Simulation summary

* MoS2, sheet, +1% biaxial strain in its plane: HSE06 electron affinity 4.19 eV
* germanium monosulfide (GeS), 2D form, +1.6% uniaxial strain in its plane, at right angles to a shortest lattice vector: LDA electron affinity 3.84 eV
* MoSeTe, 2D form: revPBE electron affinity 3.75 eV
* GeSb$_2$Se$_4$, 2D form: HSE06 (remark: doubtful) electron affinity 4.56 eV
* PbHgSe$_2$, 2D form: HSE03 (remark: doubtful) electron affinity 5.40 eV
* platinum ditelluride (PtTe$_2$), 2D form: LDA electron affinity 4.13 eV
* tungsten ditelluride (WTe$_2$), 2D form: PBE electron affinity 3.59 eV
* ordered Hf$_{0.5}$Zr$_{0.5}$S$_2$, 2D form, +1.2% uniaxial strain along a shortest lattice vector: PBE electron affinity 5.20 eV
* ScSbSeTe$_2$, 2D form, +1% uniaxial strain along a shortest lattice vector: PBE (remark: doubtful) electron affinity 5.01 eV
* ordered Hf$_{0.5}$Zr$_{0.5}$S$_{1.5}$Se$_{0.5}$, 2D form: PBEsol electron affinity 5.45 eV
* ordered HfPtSe$_{1.5}$S$_{2.5}$, 2D form: PBEsol electron affinity 4.77 eV
* ordered SnSe$_{0.25}$S$_{1.75}$, 2D form: r²SCAN (remark: doubtful) electron affinity 5.09 eV
* BiSbSeTe2, sheet: PBE (remark: doubtful) electron affinity 4.55 eV
* SnMgO2, sheet, +3% uniaxial strain along a shortest lattice vector, other dimensions held: PBE (remark: doubtful) electron affinity 1.41 eV
* ordered W$_{0.5}$Mo$_{0.5}$S$_2$, 2D form: HSE06@PBE electron affinity 3.73 eV
* HfSTe, 2D form, +2% biaxial strain in its plane: MS2 (remark: doubtful) electron affinity 4.70 eV
* Sb2S3, sheet, +2.25% biaxial strain in its plane: HSE06@PBE electron affinity 4.07 eV
* SnSSe, 2D form: PBEsol (remark: doubtful) electron affinity 5.09 eV
* HAlO$_2$, 2D form, +2.4% uniaxial strain in its plane, at right angles to a shortest lattice vector, other dimensions held: r²SCAN+D4 electron affinity 0.98 eV
* W$_2$MoS$_6$, 2D form: PBEsol electron affinity 3.93 eV
* Sb$_2$Te$_2$Se, 2D form: r²SCAN+D4 electron affinity 4.01 eV
* arsenic (As), 2D form: r²SCAN electron affinity 3.84 eV
* ordered Mg$_{0.5}$Cd$_{0.5}$I$_{1.25}$Cl$_{0.75}$, 2D form, +1% biaxial strain in its plane: PBEsol electron affinity 4.00 eV
* ordered Sc$_2$Se$_{0.5}$S$_{2.5}$, 2D form: r²SCAN+D3(BJ) (remark: doubtful) electron affinity 5.24 eV